First-principles data

Task: estimate the DFT-r2SCAN result for Sc4SiSe3 in P2/c, No. 13.
Answer: shear modulus μ 53.8 GPa, E-modulus 133 GPa, Poisson coefficient 0.23, volumetric mass density 4.50 g/cm³, bulk modulus (K) 82.5 GPa and universal elastic anisotropy index 0.42